Simulation summary

Q: What does DFT-PBEsol give for Zr3Cu2Zn in Fd-3m?
A: The D(E) averaged from about 0.4 eV below to about 0.4 eV above EF is 1.003 states/eV per atom.

Q: What does DFT-r2SCAN give for WMoCuAl5 in P4/mmm?
A: The D(E) averaged from about 0.4 eV below to about 0.4 eV above EF is 0.129 states/eV per atom.

Q: What does HSE06+D3(BJ) give for an InGaZnO4(11-20) slab in R3m (t_film = 8.2 Å)?
A: The conduction band minimum below the vacuum level is 4.08 eV.

Q: What does revPBE give for neutral Li_i in TaSbO5 in Amm2 (28-atom simulation cell)?
A: The computed largest energy gap near the Fermi level is 1.374 eV and the computed E_LUMO − E_HOMO is 0.000 eV.